DFT results

Q: What does PBEsol give for RbBaHgBi (space group F-43m, #216) (remark: without LO-TO splitting)?
A: The highest Γ-point phonon frequency is 89 cm-1.

Q: What does r2SCAN+SOC give for the (11-20) surface plane of ordered Ta1.5Nb0.5CN (space group P-6m2, #187) (7.4 Å film) (remark: doubtful: it includes the strain energy of another functional's geometry)?
A: The surface energy γ is 2.9 J/m².

Q: What does PBEsol give for V substituting for Nb (next to 2 Mo, 4 Nb and 8 Ti) in Ti5Nb5Mo2 (space group C2/m) (20% V)?
A: The density of states within about 0.4 eV of the Fermi energy is 1.440 states/eV per atom.

Task: estimate the rev-vdW-DF2 result for the point defect Sb(Zr) in 1T-ZrTe2 (1 in 9).
Answer: ΔE_sub 2.9 eV

Q: What does r2SCAN give for the (10-11) surface plane of Co3Ni2 (space group R-3m, #166) (8.5 Å film)?
A: The density of states within about 0.2 eV of the Fermi energy is 0.861 states/eV per atom, the spin polarization P close to the Fermi level is -66.38 % and the max. atomic spin moment ms is 2.044 μB.

Q: What does PBEsol give for the (111) surface of BaBi3 (space group Pm-3m) (11.7 Å film)?
A: The density of states within about 0.2 eV of the Fermi energy is 0.621 states/eV per atom.

Q: What does HSE06 give for a (10-10) surface slab of MoVC2 (about 10 Å thick, with Si for the outermost C)?
A: The calculated E_gap is 0.0 eV.

Q: What does PBEsol give for a (001) film of TiIn (about 10 Å thick ({10-10} on the underlying hexagonal axes), with Cd for the outermost In)?
A: The magnetization M is 0.6 Bohr magnetons per atom.

Task: estimate the r2SCAN result for a (001) film of Ca2PtAs2 (about 10 Å thick (on the ordered crystal's own axes), with Bi for the outermost As).
Answer: electron work function 4.6 eV

Q: What does PBEsol give for the point defect Co(Ni) in ScRhNi4 (space group F-43m, #216) (1 in 16)?
A: The lattice parameter along the a axis is 6.654 Å, the average distance from the impurity site to the 6 nearest atoms is 2.341 Å and the ΔV_atom/V_atom is 0.163 %.

Task: estimate the r2SCAN result for Ba6Ru2N6O (space group R-3, #148).
Answer: atomic volume 22 A^3/atom

Q: What does PET-OMat-S (machine-learned potential) give for Ni3Cu2Ga (space group P-3m1, #164)?
A: The ΔEf is -0.2 eV/atom.

Task: estimate the PBEsol result for the (110) surface of InGa2As3 (space group C2221) (5.5 Å film).
Answer: valence band maximum below the vacuum level 4.5 eV

Task: estimate the r2SCAN result for the point defect Nb(Ti) in TiMnCoPt (space group F-43m, #216) (1 in 8) (remark: doubtful: it includes the strain energy of another functional's geometry).
Answer: ΔE_sub 1.1 eV

Q: What does PET-OMat-S (machine-learned potential) give for the point defect Ge(Ga) in RuIr6Ga (space group P4/mmm, #123) (1 in 4)?
A: The ΔE_sub is 0.6 eV.

Q: What does HSE06 give for ordered In0.2Ga0.8N (space group Imm2, #44)?
A: The calculated largest energy gap near the Fermi level is 2.187 eV and the calculated gap between the highest occupied and lowest unoccupied levels is 2.187 eV.
When In0.2Ga0.8N (alloy, P63mc) is measured, the band gap is 2.4 eV (film, 298 K, n-type, corrected for Fermi energy using interpolated electron mass, resonant Raman scattering).